Computed values

[rev-vdW-DF2] Al(N(CH3)2)3 + CoCl2 → Al(N(CH3)2)3Cl + CoCl (all species adsorbed, CoAl(110), Al/Co termination) (remark: the program warned about an electronic state; the barrier may be far too high, as the path may not begin at the reactant's lowest pose): Co-Cl bond length in the transition state (breaking bond) = 2.69 Å, modulus of the imaginary harmonic frequency of the transition structure on a rigid slab = 72 cm-1, ZPE correction to the forward barrier = 0.03 eV
[rev-vdW-DF2] Al(N(CH3)2)2(acac) adsorbed on Al-terminated NiAl(100), acac: acetylacetonate: longest C-O bond length in the adsorbate = 1.49 Å, longest Al-N bond length in the adsorbate = 2.09 Å, longest C-N bond length in the adsorbate = 1.48 Å
[GGA-PBEsol] α-cristobalite SiO2(101) with 4.9 single silanols per nm², band of the bend of OH bonded to Si (mixed with the Si-O stretch of OH bonded to Si; motion of the slab's own bonds; 3 modes per cell) at the reacting site before the step O-H* + Si(nPr)(OMe)3 → O-Si(OMe)3* + C3H8, 1.6 nm² cell (remark: not checked against measurements): IR intensity per cell with the field normal to the surface = 37 km/mol
[ωB97X-D3(BJ)] post-reaction complex of the abstraction IrCl3 + SiCl3 → IrCl2 + SiCl4 in the gas phase, multiplicity = 4: distance between the Ir and Cl atoms whose bond is broken in the reaction = 3.44 Å, Mayer bond index of the Ir-Cl bond that the reaction cleaves = 0.06, Si–Cl distance (bond formed in the reaction) = 2.02 Å, Si–Cl Mayer BO (bond made in the reaction) = 1.20
[r²SCAN] ZnO, silicon-on-zinc substitution next to a copper-on-zinc substitution, charge +2, C1 symmetry, local vibrational mode: the 4th highest of 4, mostly of atoms other than the defect's Si (remark: its lab check passed, but had no case like this): harmonic vibrational frequency shift on substituting ³⁰Si for the defect's ²⁸Si = -0.8 cm-1
[binary-encounter-Bethe (BEB) theory on G0W0 levels//ωB97X-D3(BJ)] gaseous Pt(MeCp), name: (methylcyclopentadienyl)platinum (remark: not checked against measurements): total electron-impact ionization cross section at 50 eV = 24.3 Å², total electron-impact ionization cross section at 70 eV = 25.0 Å², total electron-impact ionization cross section at 100 eV = 24.0 Å², total electron-impact ionization cross section at 200 eV = 18.8 Å², total electron-impact ionization cross section at 500 eV = 10.9 Å², total electron-impact ionization cross section at 1000 eV = 6.62 Å²
[DD-RSH-CAM] TiZrPb2O6 (R3m), potassium-on-zirconium substitution (remark: this charge state isn't settled): dNN(K–O) at q = +1 = 2.39 Å, off-center displacement of K (charge state +1) = 0.61 Å, dNN(K–O) at q = 0 = 2.44 Å, off-center displacement of K (charge state 0) = 0.84 Å, dNN(K–O) at q = -1 = 2.47 Å, off-center displacement of K (charge state -1) = 0.85 Å
[r²SCAN+rVV10] Ir(001)/P4mm-PbTiO3(001)/Ir(001) junction in short circuit, 16 cation planes thick, ending in TiO2 below and PbO above, fcc Ir strained to fit the film, abrupt single-domain model, polarized away from the top interface, at the interface that the polarization points toward (remark: not checked against measurements): interplanar distance from the film's interfacial cation layer to the nearest electrode plane = 1.92 Å, corrugation of the electrode plane nearest the film = 0.00 Å, QTAIM charge per unit area on the closer half of the electrode = -0.36 e/nm², average Bader charge per O atom in the film's outermost O layer = -1.17 e, signed distance from the film's outermost cation plane to its outermost oxygen atom (outward positive) = -0.22 Å
[HSE] Si, substitutional zinc atom next to a substitutional platinum atom, charge -1, spin 1/2, about Cs symmetry, nucleus: Si with 4 Si at 2.35 to 2.36 Å, 5.9 Å from the atom with the most spin, mean of 2 alike (remark: sensitive to the k-mesh): atomic spin population (Voronoi partitioning) = 0.027 electrons, s-orbital spin population in the atom's PAW sphere = 0.003 electrons, integrated p spin density inside the atomic PAW sphere = 0.010 electrons, integrated d spin density inside the atomic PAW sphere = 0.001 electrons
[HSE06-D3(BJ)//r²SCAN+rVV10] InN(000-1)-(2×2)-In_ad, clean surface, reaction Al(CH3)3(g) → Al(CH3)2* + CH3* (dissociative adsorption; Al(CH3)2 goes to the N rest atom and CH3 to the In adatom) at an adatom and the nearest rest atom (bare In and bare N), periodic surface cell, 1.30 nm² (remark: r2SCAN+rVV10 missed its lab check on barriers): activation energy from the adsorbed state = 0.01 eV, saddle-point energy relative to the separated reactants = -3.28 eV, barrier for the reverse reaction = 0.76 eV
[rev-vdW-DF2] cyclo[CCHCHCHCHCH] adsorbed on Rh(100) (remark: this method missed its lab check): E_f (vs. CH4(g), H2(g)) = 4.88 eV
[RPBE on r²SCAN geometries] Ti-site Nb in amorphous Ti35Al15N50, sample mean, one value per site (remark: not checked against measurements; a learned potential made the glass): E_sub (vs. bulk Nb and bulk Ti) = 1.16 eV
[DD-r²SCAN] cubic Y2O3 (Ia-3), Cl on O's site, net spin 0 μB at charge +1 and 1 μB at charge 0: (0/+1) charge transition level above the VBM = 5.61 eV, (0/+1) charge transition level below the CBM = 1.21 eV
[r²SCAN+rVV10//rev-vdW-DF2] H elimination from adsorbed SiH2I2 to adsorbed SiHI2 on Si-terminated IrSi(011) (lattice axes b < a < c) carrying 5.1 F/nm², cell cross-section 1.57 nm^2 (remark: the same calculation in rev-vdW-DF2 missed its lab check on clean surfaces' barriers; any barrier to entering the layer is left out; the saddle is mainly another motion than the bond's breaking): apparent activation barrier, referenced to the gas-phase reactant = -0.92 eV
[DD-PBE0 on HSE06 geometries] AlN, calcium-on-aluminum substitution next to a carbon-on-nitrogen substitution, charge -1, spin 1/2, about C3v symmetry, nucleus: Al with 4 N at 1.87 to 1.89 Å, 4.16 Å from the atom with the most spin, mean of 6 alike (remark: the isotropic part lacks core polarization): isotropic hyperfine parameter a for ²⁷Al = 1.06 MHz, ²⁷Al anisotropic hyperfine constant b (A∥ = a + 2b) = 0.48 MHz
[PBEsol on HSE06 geometries] BN (F-43m), C on N's site next to a vacancy of N, charge -1, spin 1/2, about Cs symmetry, nucleus: B with 3 N at 1.53 to 1.60 Å, with the most spin (remark: the sign means little, as η is near 1): ¹¹B quadrupolar coupling constant CQ = 0.33 MHz
[PBEsol on r²SCAN geometries] a-SiOₓ with x = 1.75 and one extra Rh atom, defect charge +3, EF at mid-gap, mean over cells (lowest-energy site in each) (remark: not checked against measurements; the glass is a bond-switching model; charge or spin leaves the guest in some cells; an electronic state is unsure): incorporation energy with respect to bulk Rh = 9.51 eV, insertion energy relative to an isolated Rh atom = 2.83 eV
[harmonic transition-state theory on RPBE//rev-vdW-DF2] reaction Ir(EtCp)(cod)* + O* → Ir(cyclo[CH2CH2CHCHCH2CHCHCH])(EtCp)* + OH* on Ir(100), cod: 1,5-cyclooctadiene (remark: an adsorbate's ring lies on the surface, and has nearly left its metal): log10 of the reverse rate constant in s⁻¹ at 300 °C, per site at unit coverages = -10.6
[r²SCAN-D4/SMD//B3LYP-D4 with no outer waters] ligand-exchange equilibrium [Mn(H2O)6]³⁺ + HPO4²⁻ ⇄ [Mn(H2PO4)(OH)(H2O)4]⁺ + H2O in aqueous medium, ligand, in any protonation state: phosphate (remark: the same calculation in ωB97M-V/SMD missed its lab check; the method's mean absolute error on like measurements is 10.1 log units): log10 K_assoc at T = 25 °C = 36.2
[r²SCAN] substitutional Ti_Zr in the a-ZrO2-based stack between TiN(001) electrodes, O excess 5.2 nm⁻², 2.3 Å from the outermost atomic plane of the electrode at interface 1, coordinated by 1 N and 6 O, 8.6×10¹³ cm⁻² (remark: one site in one model; includes a wider rearrangement of the stack; only its sign was checked against measurements): change in electron barrier height, ΔΦB,n (positive = higher EWF) = 0.03 eV
[DD-r²SCAN] α-Al2O3 (R-3c), beryllium-on-aluminum substitution, spin magnetic moments of 3 and 2 μB in charge states +2 and +1, respectively (remark: the spin is unsure): mass-weighted structural difference ΔQ = (Σ mi ΔR_i²)^½ between charge states +2 and +1 = 1.65 amu^½ Å, peak atomic displacement for the +2/+1 charge-state pair = 0.17 Å
[r²SCAN] W diffusion along the Σ5 (310)[001] symmetric tilt grain boundary in bcc Mo (remark: this method missed its lab check): total activation energy for diffusion along [001] = 3.13 eV, total activation energy for diffusion along [1-30] = 3.53 eV, activation energy difference relative to bulk diffusion, along the easiest direction = -1.58 eV, activation energy of the triple product sδD_gb minus that of bulk diffusion (easiest direction) = -1.58 eV
[spin-polarized r²SCAN+rVV10 on geometries relaxed without spin] shorted MIM capacitor with a wurtzite Al0.67Sc0.33N(0001) dielectric and Pt(111) electrodes, 8 cation planes thick, ordered alloy with zigzag chains of the rarer cation, fcc Pt strained to fit the film, abrupt single-domain model, polarized from bottom to top, with one N vacancy in the layer of cation plane 2 from the bottom, one per 55 Å², neutral cell (remark: not checked against measurements): ΔE_vac (ref. N2, 0 K, uncorrected) = 3.64 eV
[TASK] As on the Ga site near the interface of Al2O3 on As-terminated GaAs(001), distance 8.1 Å into GaAs from interface 2, As-terminated (001) lower face of GaAs meeting Al2O3, site coordinated by 4 As (remark: one site in one model; shallow levels aren't counted): stable charge state at the VBM of GaAs = 2 e, thermodynamically stable charge state at EF = E_CBM in GaAs = 0.00 e
[r²SCAN] one additional Mo atom in an sp²-bonded amorphous BN network, q = 0, average of the lowest-energy sites of the cells (remark: the glass is a bond-switching model): Bader effective charge of Mo, positive for electron loss = 1.17 e, total spin magnetic moment = 1.3 Bohr magnetons
[harmonic transition-state theory on RPBE//rev-vdW-DF2] reaction NiCp(NO)* → Ni(cyclo[CCHCHCHCH])(NO)* + H* on Ni-terminated δ-Ni2Si(100) (axes b < a < c) precovered with 5.7 CH3 per nm², cell cross-section 1.05 nm^2 (remark: the layer rearranges into a higher form than its reference, and a lower one may exist; may be too fast, as any rise to the separated fragments isn't counted): log10 of the reactive sticking coefficient at 300 °C, neglecting site blocking by the layer = -16.8
[GGA-PBEsol] clean Ru(0001) surface, band of the antisymmetric deformation of CH3 bonded to N (the higher in wavenumber of 2 such; one mode per cell) at the reacting site after the step NMe2* → MeN=CH2* + H* (earlier: NMe2 is adsorbed alone), supercell cross-section 1.0 nm² (remark: such values missed their lab check in r2SCAN+rVV10; the product may have lower forms): harmonic vibrational wavenumber ν̃ = 1396 cm-1
[HISS] GaN, fluorine interstitial next to a phosphorus-on-nitrogen substitution, μ_tot(q = +3) = 0 μB, μ_tot(q = +2) = 1 μB, q = +2 in a metastable atomic configuration (remark: it has rearranged away from the named sites; one charge is never the lowest (negative U); from an extrapolated curve; such barriers missed their lab check, and real ones can be far lower): classical barrier to electron trapping by the defect in charge state +3, from configuration-coordinate curves = 0.00 eV, Eb (Marcus), electron capture, q = +3 = 0.00 eV, Marcus hole-capture barrier, q = +2 = 0.53 eV
[RPBE] single W adatom on the Al(111) surface whose outermost layer is one-quarter Zn (remark: not checked against measurements; the adatom is metastable, as it's lower once it enters or rearranges the surface; it may sink or react before it hops; the adatom is partly embedded, or the surface buckles under it; functionals disagree on its spin; the added element's arrangement is assumed): Ed (hopping, easiest direction) = 1.008 eV, E_exch, barrier for swapping with a top-layer atom = 0.461 eV
[HSE] C (Fd-3m), substitutional nitrogen atom next to a substitutional arsenic atom, charge +1, spin 1/2, about Cs symmetry, nucleus: C with 4 C at 1.53 to 1.55 Å, 2.33 Å from the atom with the most spin, mean of 2 alike: A_iso(¹³C) = 39.9 MHz, ¹³C anisotropic hyperfine parameter b (A∥ = a + 2b) = 3.80 MHz, atomic spin population (Voronoi partitioning) = 0.034 electrons, s-orbital spin population in the atom's PAW sphere = 0.006 electrons, integrated p spin density inside the atomic PAW sphere = 0.017 electrons
[HSE] interstitial H at the interfaces of SiO2 on both polar surfaces of Al0.25Ga0.75N, 3.4 Å into the Al0.25Ga0.75N from interface 1, the metal face, (0001), of Al0.25Ga0.75N against SiO2, bonded to 1 N at charge +1, bonded to 2 Al + 1 Ga at charge -1 (remark: one site in one model; the H stays a proton, with its electrons on the stack's own atoms; this method missed its lab check): isotropic Ga-69 hyperfine coupling constant of the atom with the largest spin density, charge state 0 = 4721.3 MHz
[r²SCAN] amorphous In-Ga-Zn oxide (In:Ga:Zn = 5:1:6), O atom (bonded to 1 In, 1 Ga and 1 Zn; 2.85 Å from the defect) at an O vacancy with one H 2.7 Å away (charge -1; as H on metal; the missing O was bonded to 2 In and 2 Zn; the metals nearest to the vacant site are In at 1.7 Å, Zn at 1.9 Å, In at 2.0 Å, Zn at 2.7 Å and Ga at 3.6 Å) (remark: such values missed their lab check; a learned potential made the glass; it may ionize in a larger cell; metals trap two of the electrons, and in HSE06 such forms are almost never as stable as charge +1; the sign means little, as η is near 1): ¹⁷O QCC (C_Q) = 5.14 MHz, asymmetry parameter η of the electric field gradient tensor = 0.98